| formula | symmetry | case | theory | linear thermal expansivity at 300 K by molecular dynamics using a universal machine-learned force field [ppm/K] |
|---|---|---|---|---|
| CuGe64 | R-3m | temperature: 1200 | PET-MAD, by classical dynamics at 300 K | 7.6 |